MgCd3Pd6Si2 (space group R3m) was studied in BEEF-vdW (remark: doubtful: the cell and its end members may not have kept one structure), where its energy of mixing from Mg2Pd3Si and Cd2Pd3Si in the R-3m structure equals -4.458 meV/atom. MgCdPd3Si (space group R3m) was studied in optB88-vdW (remark: doubtful: it includes the strain energy of another functional's geometry), where its energy of mixing from Mg2Pd3Si and Cd2Pd3Si in the R-3m structure equals -12.25 meV/atom.